DFT results

Ba2TiRuO6 [P4/mmm, No. 123], P4/mmm ordering, 67% unlike pairs; PET-OMat-S (machine-learned potential); configurational energy (Fm-3m ordering taken as zero) 9.029 meV per atom
BTe [Fmm2, No. 42], +1.12% shear deformation between [010] and [100]; TASK (remark: doubtful); harmonic average of the effective mass of holes over crystal directions 0.262 mₑ